r2SCAN + Boltzmann transport predicts that bcc Mo(100) with one adsorbed Mo atom per cell (surface area per cell: 159 Å²) (remark: this method missed its lab check; the bare face reconstructs in this cell) has a diffusivity of surface scattering, 1 - p (0 if perfectly specular) of 0.728, a dρ/d(1/t) per surface in the thick-film limit of 9.31 μΩ cm nm, a non-specular (diffuse) scattering cross section per defect of 14.9 Å² and a Δ(ρt) relative to the clean surface, per defect per nm² of 1.91 μΩ cm nm. ωB97M-V//ωB97X-D3(BJ) gives gaseous AlH2(NCO) (name: dihydrido(isocyanato)aluminium) a proportion of Al 3p character in the extra electron's orbital in the optimised anion structure of 68 %, a proportion of Al 3s character in the extra electron's orbital in the optimised anion structure of 15 %, a proportion of H 1s character in the extra electron's orbital in the optimised anion structure of 7 %, a proportion of the additional electron's orbital in the relaxed negative ion not described by the free atoms' occupied shells of 5 % and a root-mean-square radius of the excess electron's orbital at the optimized anion geometry of 2.2 Å. r2SCAN meta-GGA gives Zr on Ga's site next to a vacancy of Ga in β-Ga2O3 (C2/m) (in the lowest form on its migration path) (remark: depends on the cell's size; a rival form or path lies close; not checked against measurements) a lowest principal value of the elastic dipole tensor for q = -2, E_F = E_VBM (positive = expansive) of 3.1 eV, a P_2 (principal elastic dipole components ordered P_1 ≤ P_2 ≤ P_3, positive = expansive), q = -2, E_F = E_VBM of 8.9 eV and a maximum eigenvalue of the elastic dipole tensor P_ij for q = -2 and E_F = E_VBM (positive = expansive) of 19.0 eV. r2SCAN+rVV10 gives monoclinic (P21/c) HfO2 with Al on 6.25% and Ce on 3.12% of cation sites and compensating vacancies on 1.56% of O sites (zero stress, one Hf29Al2CeO63 special quasirandom structure (SQS)) an average AIM (Bader) charge of Al of 2.60 e, an average AIM (Bader) charge of Hf of 2.72 e, an average AIM (Bader) charge of Ce of 2.40 e and an average AIM (Bader) charge of O of -1.37 e. r2SCAN+rVV10 gives Sn on Se's site in free-standing monolayer 2H-WSe2 (remark: such values missed their lab check) a (+1/0) thermodynamic transition level above the valence band edge of 0.02 eV, a (+1/0) thermodynamic transition level below the conduction band edge of 1.68 eV, a (+1/0) charge transition level relative to the vacuum level of -5.32 eV, a (0/-1) thermodynamic transition level above the valence band edge of 1.09 eV, a (0/-1) thermodynamic transition level below the conduction band edge of 0.62 eV and a (0/-1) charge transition level relative to the vacuum level of -4.26 eV. rev-vdW-DF2//r2SCAN+rVV10 predicts that WCl5 on hydroxylated α-cristobalite SiO2(101) with 4.9 Q3 silanols per nm² (0.61 intact molecules per nm²) (remark: the same calculation in r2SCAN+rVV10 missed its lab check) has an energy of adsorption, negative when adsorption is favorable of -0.88 eV. CCSD(T)//ωB97X-D3(BJ) predicts that Cl⁻ production by DEA to gas-phase SO2Cl with SO2 as the neutral fragment (remark: not checked against measurements) has a thermochemical threshold E_th(0 K) of -3.19 eV. r2SCAN+rVV10 gives a gain peak (mostly the Mo-N stretch of N bonded to Mo and Si) in the infrared difference spectrum (after less before, reacting groups only, field normal to the surface, 20 cm-1 line width) of the step N-MoCl4* + NH3 → N-MoCl3(NH2)* + HCl (earlier: MoCl5 binds at N-H and loses Cl as HCl; one surface proton had also moved) on β-Si3N4(0001) functionalized with NH2 at 6.0/nm² and NH at 6.0/nm² (A_cell = 1.5 nm²) (remark: not checked against measurements; the product may have lower forms) a gain in integrated IR intensity per cell, taken as that of one line of matching height of 230 km/mol. rev-vdW-DF2//r2SCAN+rVV10 predicts that the reaction MoO2Cl2 → MoO2Cl* + Cl* on hydroxylated monoclinic HfO2(-111), with 2.3 terminal OH and 2.3 bridging OH per nm² (1.31 nm² cell) (remark: not checked against measurements; other bonds change too) has a ΔE, separated reactants → adsorbed products of -1.84 eV. DD-PBE0 on HSE06 geometries predicts that a vacancy of Al in wurtzite AlN (P63mc) (charge -1, spin 1, about Cs symmetry, nucleus: Al with 4 N at 1.87 to 1.90 Å, 1.87 Å from the atom with the most spin) has a ²⁷Al quadrupolar coupling constant of 3.85 MHz and a Voronoi spin population of the atom of 0.001 electrons. PBEsol with a finer k-mesh on r2SCAN+rVV10 geometries predicts that a shorted thin-film capacitor of wurtzite-structured GaN(0001) with Ti-terminated TiN(111) as top and bottom electrodes (8 cation layers thick, rock-salt TiN strained to match the film, abrupt interfaces, single domain) (remark: the same calculation in HSE06 missed its lab check; the electrode is strained by up to 6.6%; carriers spilled into the film in r2SCAN+rVV10, so barriers and fields reflect a pinned band edge, not the interface; in GaN, electron barriers came out too high and hole barriers too low) has a Φ_n (P pointing away from the interface) of -0.11 eV, an electron Schottky barrier height with polarization pointing toward the interface of 0.48 eV, a hole SBH at the interface on the tail side of the polarization vector of 2.01 eV and a p-type Schottky barrier with polarisation pointing towards the interface of 1.42 eV. HSE06 on r2SCAN geometries predicts that an O atom (bonded to 4 In; 3.84 Å from the defect) at interstitial H (charge +1; as a hydroxyl; nearest metals In at 2.6 Å, Zn at 2.6 Å, In at 2.6 Å, Ga at 2.7 Å and Zn at 2.9 Å) in melt-quenched amorphous InGaZnO4 (quench rate 3 K/ps) (remark: such values missed their lab check; a learned potential made the glass; includes a lasting rearrangement of the glass) has a C_Q (e²qQ/h) of ¹⁷O of 1.58 MHz. HSE06-D3(BJ)//r2SCAN+rVV10 with a CCSD(T) cluster correction predicts that the reaction SiCl2(g) + Cl* → SiCl3* (insertion in a surface bond) at a surface Ge atom on Cl-covered Ge(111) (1.25 nm² cell) (remark: not checked against measurements) has a reactant adsorption energy (negative if bound) of -0.33 eV and an energy change on going from the separated reactants to the product of -1.59 eV. r2SCAN-D4//ωB97X-D3(BJ) predicts that the gas-phase protolysis Al(CH3)2Cl + HI → Al(CH3)ClI + CH4 (remark: the same calculation in ωB97M-V missed its lab check on activation energies) has an enthalpy barrier at 298 K with respect to the free reactants on the singlet potential energy surface of -6.4 kJ/mol. r2SCAN meta-GGA gives an O atom (bonded to 3 In and 1 Zn; 3.23 Å from the defect) at an O vacancy holding one H (charge +1; as H on metal; the missing O was bonded to 3 In and 1 Zn; nearest metals In at 2.0 Å, In at 2.3 Å, In at 2.5 Å, Zn at 2.6 Å and Zn at 2.6 Å) in a-In-Zn-O (cation ratio In:Zn = 1:1) (remark: not checked against measurements; a learned potential made the glass; without the cell's charged background, about 0.2 eV higher per unit of positive charge; with the core hole its sign may differ) an initial-state O 1s binding energy relative to the average for oxygen in the defect-free film of -0.47 eV and a defect-induced initial-state shift in the O 1s binding energy of the same atom of -0.11 eV. r2SCAN-D4//ωB97X-D3(BJ) predicts that the gas-phase dissociative electron attachment e⁻ + TiCpBr3 → TiCpBr2⁻ + Br (remark: not checked against measurements) has a thermochemical threshold E_th(0 K) of 1.68 eV. PBE0-D3(BJ) gives the gas-phase reaction V(O)Me3 → V(O)Me2 + Me a V-L bond length in the reactant (L = leaving ligand, bound through C) of 2.003 Å, a Σ(Wiberg-Mayer bond orders) to the leaving ligand of 0.88, a k_rel (relaxed force constant) of the bond undergoing dissociation of 219 N/m, a net Bader charge on the leaving group in the reactant of -0.38 e and an unrelaxed electronic dissociation energy of 275 kJ/mol. PBE0-D3(BJ)//ωB97X-D3(BJ) predicts that the product complex of the gas-phase reaction Hf(MeCp)2(CH3)2 + Si(OH)2(OSiH3)2 → Hf(OSi(OH)(OSiH3)2)(MeCp)(CH3)2 + MeCpH (singlet; second reactant: a molecular model of a geminal silanol; surface modeled: silica; MeCpH: 1-methylcyclopentadiene) (remark: not checked against measurements) has an enthalpy minus the summed enthalpies of the isolated reactants, all at 298 K of -55.5 kJ/mol. r2SCAN+rVV10 gives an N atom (bonded to 2 H and N, and to Al of the surface) of intact adsorbed N2H4 on amorphous Al2O3 with 7.2 F atoms/nm² (0.90 nm⁻² coverage) (remark: one small patch, and a learned potential made the glass; the surface is metastable, as it has a lower form) a N-H bond distance of 1.02 Å, a bond length d(N-N) of 1.45 Å, a r(N_ads–Al_surf) of 2.02 Å and a perpendicular height above the outermost heavy atom of the adsorbate-free substrate of 0.2 Å. r2SCAN on r2SCAN+rVV10 geometries gives reacted ZnEt2 (split into C2H5Zn (on As) and C2H5 (on Ga)) on bare GaAs(110) (coverage 0.74 per nm²) (remark: other products may be lower) a vacuum level (VL) shift due to the adsorbate, referenced to the adsorbate-free surface of -0.32 eV. PBEsol ΔSCF on r2SCAN geometries predicts that an O atom (bonded to 3 W at 2.05 to 2.19 Å and 1 Hf at 2.06 Å; 1.3 Å outside the electrode's outer plane) in a stack of monoclinic HfO2(010) between W(110) electrodes (remark: atoms' shifts narrowly missed their lab check; one small model of the interface; the shift's zero is unsure by a few tenths of an eV) has an O 1s core-electron binding energy shift (ΔCEBE), zeroed at the mean 3 to 5.5 Å from the metal in the monoclinic HfO2(010) layer of 0.40 eV, an initial-state O 1s CLS vs. the mean line in m-HfO2(010) 3–5.5 Å from the metal of 0.95 eV and a final-state component of ΔE_B(O 1s) relative to the average over sites 3–5.5 Å from the metal in monoclinic HfO2(010) of -0.55 eV. HSE06 ΔSCF gives an O atom (bonded to 2 Si at 1.65 to 1.66 Å with an angle of 121°; 2.8 Å from the defect's centre; 1.0 Å into the amorphous SiO2 from the interface at the Si face (0001) of 4H-SiC) at an O dangling bond (backed by one Si) with F in place of the O (charge 0; 3.3 Å into the amorphous SiO2 from the interface at the Si face (0001) of 4H-SiC) in a stack of SiO2 on the polar faces of 4H-SiC (remark: atoms' shifts narrowly missed their lab check; one small model of the interface) an O 1s BE shift (reference: mean peak position inside the amorphous SiO2, defect absent) of -0.81 eV. B2GP-PLYP-D3(BJ)//ωB97X-D3(BJ) gives the gas-phase dissociative ionization e⁻ + BH3(SMe2) → BH2(SMe2) + H⁺ + 2 e⁻ (remark: not checked against measurements) a thermochemical threshold E_th(0 K) of 17.52 eV. PBEsol on r2SCAN+rVV10 geometries gives perovskite SrTiO3 with 1 Ti replaced by Si in a supercell of 8 formula units (R-3, cell relaxed at zero pressure, pseudocubic frame with a ≤ b ≤ c) (remark: not checked against measurements) a mean Z*_aa(Si) of 5.23 e, a bb component of the Born effective charge tensor averaged over Si sites of 5.23 e, an average c-axis Born charge of silicon of 5.23 e, a mean Z*_aa(O) of -3.15 e, a bb component of the Born effective charge tensor averaged over O sites of -3.15 e and an average c-axis Born charge of oxygen of -3.15 e. RPBE//r2SCAN+rVV10 predicts that the etch reaction Cu(s) + Hacac(g) → Cu(acac)(g) + 0.5 H2(g) of bulk Cu (Fm-3m) (remark: only r2SCAN+rVV10 has a lab check's verdict) has an energy change of the overall reaction per etched atom of 1.93 eV. HSE06 hybrid DFT gives the (V_O + V_O) complex in wurtzite zinc oxide (charge +1, spin 1/2, about C1 symmetry, nucleus: Zn with 3 O at 1.93 Å, 3.3 Å from the atom with the most spin) (remark: this charge is never the stable one; the isotropic part lacks core polarization) a ⁶⁷Zn principal hyperfine coupling constant (smallest in magnitude) of 60.1 MHz, a ⁶⁷Zn HFC tensor eigenvalue of intermediate magnitude of 60.2 MHz and a largest-magnitude principal value of the ⁶⁷Zn hyperfine tensor of 77.0 MHz. optB88-vdW//r2SCAN+rVV10 gives the reaction O-H* + hexyne → O-(hexyne·H)* (hexyne = 3-hexyne) on wurtzite CoO(0001) with 5.7 bridging OH per nm² (a model of cobalt's native oxide) (1.40 nm² cell) (remark: not checked against measurements; this method nearly closes the oxide's gap) a reaction energy from the separated reactants to the adsorbed products, with the surface annealed of -1.93 eV. r2SCAN+rVV10 gives TiO2 with a rutile-type crystal structure (P21/c phase in a (101) film epitaxially constrained to the RuO2 lattice, referred to ideal rutile axes) (remark: not checked against measurements) a lattice constant a of 4.609 Å, a b lattice parameter of 4.466 Å, a lattice parameter c of 2.961 Å, a formula unit volume V_fu of 30.48 Å³ and a max. cell-angle deviation from 90° of 0.9 deg. LAK on r2SCAN geometries predicts that an O atom (bonded to 3 In and 1 Zn; 3.95 Å from the defect) at interstitial H (charge -1; as a hydroxyl; nearest metals Ga at 2.4 Å, In at 2.4 Å, Zn at 2.5 Å, Zn at 2.7 Å and In at 3.1 Å) in amorphous In-Ga-Zn oxide (In:Ga:Zn = 2:2:1) (remark: such values missed their lab check; a learned potential made the glass; metals trap two of the electrons, and in HSE06 such forms are almost never as stable as charge +1; includes a lasting rearrangement of the glass) has a C_Q (e²qQ/h) of ¹⁷O of -1.40 MHz. scalar-relativistic r2SCAN gives a free pair of neutral manganese and cobalt atoms (most stable electronic state found) a HOMO eigenvalue at an interatomic distance of 1.2 Å of -3.74 eV, a HOMO eigenvalue at an interatomic distance of 1.3 Å of -3.77 eV, a HOMO eigenvalue at an interatomic distance of 1.4 Å of -3.16 eV, a HOMO eigenvalue at an interatomic distance of 1.5 Å of -3.49 eV, a HOMO eigenvalue at an interatomic distance of 1.6 Å of -3.75 eV and a HOMO eigenvalue at an interatomic distance of 1.8 Å of -3.96 eV. PBE0-D3(BJ)//ωB97X-D3(BJ) gives gaseous TaCl(OH) (name: chloro(hydroxo)tantalum) (remark: not checked against measurements; a ground state's spin is unsure) a first vertical ionization energy of 7.63 eV, an adiabatic IP of 7.27 eV, a VEA of 0.90 eV, an EA_adiab of 0.92 eV and an anion vertical electron detachment energy (VEDE) of 0.96 eV. rev-vdW-DF2 gives the band of the O-H stretch of OH bonded to Si (3 modes per cell) at the reacting site before the step O-H* + HfCl4 → O-HfCl3* + HCl on (2×1)-reconstructed Si(100) surface with each dimer capped by one OH and one H and all OH on the same side of the row (A_cell = 1.2 nm²) a harmonic band position averaged over modes with intensities as weights of 3650 cm^-1.